FeF3 [R32] | r2SCAN+U | net spin moment: 0.25 μB/atom